Calculated properties

| Crystal | Symmetry | System | Theory | Remark | Formation energy [eV] |
|---|---|---|---|---|---|
| Ga2 Ru1 Y6 | #157 | neutral ruthenium-on-gallium antisite (Ru<sub>Ga</sub>), 27-atom cell, from the pure elements | hybrid DFT (HSE06) | doubtful: it includes the strain energy of another functional's geometry | 1.1 |